Simulation summary

Sn3S2Se4 (P-3m1), (0001)-plane biaxial strain: +4.5% by r²SCAN+D3(BJ) -> mean atomic volume 26 Å^3/atom
Cu8PtNi (P2/m) by DFT-PBEsol -> mean atomic volume 12 Å^3/atom